DFT results

* TlGd7Mo12O48 (space group Cm): r²SCANh energy gap at the r²SCANh level 3.84 eV
* Y2NiF8 (space group C2/m): r²SCANh energy gap at the r²SCANh level 5.36 eV, difference between the direct and fundamental band gaps (r2SCANh) 0.00 eV
* SrCo2F6 (space group P-31m): r²SCANh energy gap at the r²SCANh level 3.82 eV, difference between the direct and fundamental band gaps (r2SCANh) 0.00 eV